HSE06 predicts that lithium nickel platinum oxide (Li2NiPtO4) in No. 10 has a maximum on-site magnetic moment of 1.70 μB, a μ_0M of 0.00 T and a FM stabilisation energy against the most favourable competing order of -2 meV per magnetic atom. r2SCAN gives manganese nickel copper silicide (MnNiCuSi) in No. 216 a maximum on-site magnetic moment of 3.59 μB, a μ_0M of 0.98 T, an abs((N_↑ − N_↓)/(N_↑ + N_↓)) at E_F of 6 % and a FM stabilisation energy against the most favourable competing order of 77 meV per magnetic atom. r2SCAN+rVV10 predicts that rubidium iron sulfide (RbFe2S3) in No. 63 has a maximum on-site magnetic moment of 3.06 μB, a μ_0M of 0.00 T and a FM stabilisation energy against the most favourable competing order of -528 meV per magnetic atom. r2SCAN predicts that intermetallic Y3Sc2Sn3 in No. 193 (remark: the magnetic order is undecided) has a maximum on-site magnetic moment of 0.15 μB, a μ_0M of 0.04 T, an abs((N_↑ − N_↓)/(N_↑ + N_↓)) at E_F of 18 % and a FM stabilisation energy against the most favourable competing order of 3 meV per magnetic atom.